DFT results

the study of a defect (r2SCAN, against HSE06's band edges) gives the point defect N$_\text{Se}$ in Be3 S2 Se1 (Pmc2$_1$) a formation energy of the defect with the Fermi level at mid-gap, under growth conditions that favour it of 0.01 eV.